Calculated properties

| Crystal | Space group | Functional | Remark | Enthalpy of formation [eV/atom] |
|---|---|---|---|---|
| Ag2AuCl3 | P-3m1 | GGA-PBE | doubtful: it includes the strain energy of another functional's geometry | -0.21 |
| Hf1 S8 Ti1 Zr2 | P-4m2 | GGA-PBE | - | -1.21 |
| Co1 Ni1 Pd2 Si2 Sn2 | Pm | LAK | doubtful: it includes the strain energy of another functional's geometry | 0.00 |
| ordered Ga₀.₈₇₅In₀.₁₂₅As | Pm | GGA-PBEsol | - | -0.29 |
| Ge2 Pb1 Si1 | P3m1 | optB88-vdW | doubtful: it includes the strain energy of another functional's geometry | 0.28 |
| Cs2Mn2Sb2O7 | Imm2 | PBE+U | - | -1.81 |
| I2 P1 Pb1 Sc1 | P-6m2 | rVV10 | - | -0.68 |
| ordered InP₀.₈As₀.₂ | I-4 | PBE+D3 | - | -0.24 |
| Cd2 Mg1 Se3 | I-4m2 | rSCAN | doubtful: it includes the strain energy of another functional's geometry | -0.98 |
| ordered In₀.₅Al₀.₅N | P-6m2 | r²SCAN | doubtful | -0.50 |
| O8 Si1 Zr3 | P-4m2 | GGA-PBE | - | -2.91 |
| Ag1 As2 Cu1 Eu2 | P-6m2 | GGA-PBEsol | - | -0.83 |
| Mn1 Ni1 V2 | P4/mmm | vdW-DF-cx | - | -0.16 |
| Na1 O1 S1 Y1 | Pmm2 | GGA-PBE | - | -2.09 |
| F2 H1 Tl1 | P4/mmm | GGA-PBE | - | -1.02 |
| O8 Si2 Sn1 Ti1 | Cmmm | GGA-PBE | - | -2.34 |